[r²SCAN] Os3Sr on top of a-HfSiO4 (remark: a learned potential made the glass): Φm,vac (separated metal slab) = 2.326 eV, unrelaxed work of separation = 1.665 J/m^2
[a dielectric-dependent hybrid+SOC] β-Ga2O3–β-AlInxGa1−xO3 (x = 0.25) heterointerface on β-AlGaO3(−201) (remark: this method failed a lab check: barrier for holes): hole barrier from β-Ga2O3 into β-AlIn0.25Ga0.75O3 = 0.024 eV